DFT results

| crystal | space group | case | measured | theory | calculated VBM–CBM gap [eV] |
|---|---|---|---|---|---|
| HgZnTe2 | P3m1, no. 156 | +1.5% strain along [0001], no Poisson relaxation | - | PBE0 | 1.37 |
| CdZnS2 | P3m1 | - | - | HSE06+D3(BJ) | 2.58 |
| 15R-SiC | R3m | - | band gap 2.9 eV (15R, 300 K) | WC | 1.86 |
| Pb3HfTi2O9 | Cm | - | - | HSE | 3.41 |
| 2H-WSe2 | - | +2% equibiaxial strain in (0001) | unstrained WSe2 (2H, P63/mmc): band gap 1.2 eV (bulk, indirect) | HSE | 1.30 |
| SiGeO4 | P21/c | +2.25% biaxial strain in the (001) plane | - | HSE06@PBE | 4.75 |
| PbZrO3 | I4/mcm, no. 140 | - | - | MS2 | 2.05 |
| ScAlN2 | R-3m | - | - | HSE06+D3(BJ) | 1.62 |